Computed values

compound & symmetry & case & theory & remark & principal ¹³C hyperfine value (smallest in size) [MHz] & principal ¹³C hyperfine value (middle in size) [MHz] & principal ¹³C hyperfine value (largest in size) [MHz] & core-polarization part of the isotropic ¹³C hyperfine coupling [MHz] \\
\hline
C & Fd-3m & substitutional nitrogen atom next to a substitutional arsenic atom, charge +1, spin 1/2, about Cs symmetry, nucleus: C with 4 C at 1.53 to 1.54 Å, 3.71 Å from the atom with the most spin, mean of 2 alike & HSE & - & 11.3 & 11.5 & 15.3 & -0.84 \\
Si2N2O & Cmc21 & C on N's site next to P on Si's site, charge +1, spin 1/2, about C1 symmetry, nucleus: C with 1 P at 1.73 Å and 2 Si at 1.83 to 1.84 Å, part of the defect and with the most spin & HSE & - & -0.59 & -0.85 & 204 & -77.8 \\
hexagonal BN & - & carbon-for-nitrogen substitution next to a carbon-for-boron substitution, at the measured lattice, charge +1, spin 1/2, about C2v symmetry, nucleus: C with 2 N at 1.36 Å and 1 C at 1.43 Å, part of the defect, 1.43 Å from the atom with the most spin & HSE & - & -23.3 & -23.7 & -26.9 & 0.91 \\
4H-SiC & - & chlorine-for-carbon substitution next to an aluminum-for-silicon substitution, 4H polytype, charge +1, spin 1/2, on the hexagonal site of C and the hexagonal site of Si, about Cs symmetry, nucleus: C with 4 Si at 1.86 to 1.90 Å, 4.37 Å from the atom with the most spin, mean of 2 alike & HSE & - & 22.3 & 22.4 & 25.7 & -0.51 \\
HfO2 & Pca21 & C on O's site next to La on Hf's site, charge 0, spin 1/2, on the O site with 4 Hf at a mean 2.18 Å, about C1 symmetry, nucleus: C with 1 O at 1.41 Å, 3 Hf at 2.14 to 2.57 Å and 1 La at 2.58 Å, part of the defect and with the most spin & HSE & the electron may be partly the host's own & -15.9 & -20.5 & 151 & -64.0 \\